Calculated properties

With LDA (VWN), we obtain for Ag4Al3 [I4/mmm] (remark: doubtful) a near-Fermi-level density of states (DOS, window half-width ≈ 0.2 eV) of 0.272 states/eV per atom.
With DFT (r2SCAN), we obtain for the (100) surface of TiNi5Cu2 [I4/mmm] (5.4 Å film) a near-Fermi-level density of states (DOS, window half-width ≈ 0.2 eV) of 0.850 states/eV per atom.